Calculated properties

crystal & symmetry & case & theory & remark & substitution energy [eV] \\
\hline
MgY$_3$O & No. 12 & B$_{O}$ center, site fraction 1/7 & GGA-PBEsol & - & 6.12 \\
NaTl$_3$Cu$_4$Te$_2$O$_{12}$ & No. 12 & Sb$_{Cu}$ center, site fraction 1/8 & GGA-PBEsol & not the ground state & -0.71 \\
rock-salt tantalum carbide & No. 225 & Ag$_{Ta}$ center, site fraction 1/27 & r²SCAN+SOC & - & 5.54 \\
RhCo$_8$S$_8$ & No. 139 & P$_{S}$ center (5-fold site), site fraction 1/16 & PET-OMat-S (machine-learned potential) & - & -0.03 \\
Pb$_4$Sn$_2$S$_5$Se & No. 6 & Br$_{S}$ center (site 1 of 5), site fraction 1/20 & rVV10 & doubtful & -0.17 \\
CaGe2 & P-3m1 & Y substituting for Ca (7-fold site), 1 in 12 & GGA-PBEsol & - & 0.10 \\
CaCo$_5$ & No. 191 & Ta$_{Ca}$ center, site fraction 1/6 & BEEF-vdW & doubtful: it includes the strain energy of another functional's geometry & 0.07 \\
PdZn7 & Fm-3m & In substituting for Zn (next to 12 Zn), 1 in 28 & r²SCAN & doubtful & 0.87 \\
Ti2Rh & I4/mmm & Sb substituting for Ti, 1 in 18 & GGA-PBEsol & - & 0.02 \\
Cu2HgSiS2Te2 & C2 & Ag substituting for Cu, 1 in 8 & GGA-PBEsol & - & 0.22 \\
Co$_3$Si & No. 194 & Ru$_{Co}$ center, site fraction 1/18 & GGA-PBEsol & - & 0.49 \\
PtAg$_3$ & No. 139 & Au$_{Ag}$ center (site 1 of 2), site fraction 1/24 & HSE & doubtful: it includes the strain energy of another functional's geometry & -0.10 \\
Ti3IrPdIn3 & P-6 & Mn substituting for Ti, 1 in 9 & PET-OMat-S (machine-learned potential) & - & 1.06 \\
Na$_2$PbMnCl$_6$ & No. 146 & Br$_{Cl}$ center (site 1 of 2), site fraction 1/24 & HSE & - & 0.37 \\
K$_2$PbHgCl$_6$ & No. 146 & Ba$_{K}$ center (site 2 of 2), site fraction 1/6 & optB88-vdW & doubtful: it includes the strain energy of another functional's geometry & -2.12 \\
In$_3$AlPAs$_3$ & No. 6 & Pb$_{Al}$ center, site fraction 1/4 & PET-OMat-S (machine-learned potential) & - & 1.37 \\
CaF2-type cobalt disilicide & - & Mg$_{Si}$ center, site fraction 1/16 & LDA & doubtful: it includes the strain energy of another functional's geometry & 1.50 \\
B2 CoGa & - & Pd$_{Co}$ center, site fraction 1/16 & GGA-PBEsol & - & -0.04 \\
Sr$_2$TaNb$_4$O$_9$ & No. 123 & C$_{O}$ center (next to 2 Ta), site fraction 1/18 & r²SCAN+D3(BJ) & - & 5.39 \\
sodium tetraselenide & No. 122 & Bi$_{Se}$ center (4-fold site), site fraction 1/32 & vdW-DF3-opt2 & doubtful: it includes the strain energy of another functional's geometry & 0.91 \\
Ti$_3$Al$_7$ & No. 2 & In$_{Al}$ center (site 3 of 4), site fraction 1/21 & PET-OMAD-S (machine-learned potential) & - & 0.62 \\
MgZr$_2$N$_3$ & No. 62 & Sn$_{Mg}$ center, site fraction 1/8 & PET-OMat-S (machine-learned potential) & - & 4.27 \\
C15 TiCr$_2$ & - & Zr$_{Cr}$ center, site fraction 1/16 & HSE & - & 1.12 \\
Ga2AlPAs2 & C2 & Mg substituting for Ga (next to 3 As and 1 P), 1 in 12 & HSE & doubtful: it includes the strain energy of another functional's geometry & 1.01 \\
LaCu$_3$O$_4$ & No. 223 & Zn$_{Cu}$ center, site fraction 1/12 & r²SCAN & - & -0.95 \\
Ba2MgBiO6 & Fm-3m & Cd substituting for Mg, 1 in 4 & r²SCAN & doubtful: two programs disagree under PBEsol & 3.96 \\
CdHg$_2$Te$_3$ & No. 6 & Ga$_{Hg}$ center (site 3 of 4), site fraction 1/8 & SCAN+rVV10 & doubtful: it includes the strain energy of another functional's geometry & 0.20 \\
NbRu$_2$Al & Fm-3m, No. 225 & Bi dopant on an Al site, 1 out of 8 & r²SCAN & - & 4.19 \\
In$_2$Ga$_3$P$_3$As$_2$ & No. 8 & Mg$_{Ga}$ center (site 2 of 3), site fraction 1/9 & LDA & doubtful: it includes the strain energy of another functional's geometry & 0.21 \\
ZrPd$_2$Au & No. 139 & Cu$_{Pd}$ center, site fraction 1/16 & LDA & doubtful: it includes the strain energy of another functional's geometry & 1.16 \\
Al$_4$As$_3$Sb & No. 121 & P$_{As}$ center (site 1 of 2), site fraction 1/15 & HSE & - & -0.07 \\
Ga$_5$Al$_3$As$_8$ & No. 115 & Si$_{As}$ center (next to 1 Al and 3 Ga), site fraction 1/32 & r²SCAN+rVV10 & doubtful: it includes the strain energy of another functional's geometry & 1.85 \\